The etch step (*Si)SiI3 + H(g) → *Si• + SiHI3(g) (H• breaking the last Si-Si back bond) on H-terminated Si(111) with one H per top-layer Si atom (1.15 nm² cell) was studied in r²SCAN+rVV10, where its zero-point energy change upon adsorption prior to reaction equals 0.02 eV and its zero-point correction to ΔE_r, non-interacting reactants to non-interacting products equals 0.20 eV.